| Formula | Symmetry | Theory | Result |
|---|---|---|---|
| hexagonal YLiSbH | P-6m2, no. 187 | DFT (PBE) | cell volume per atom 17.0 Å3/atom |
| Cs4BiCl | I41/amd | r2SCAN+rVV10 | magnetic moment 0.00 μB per atom |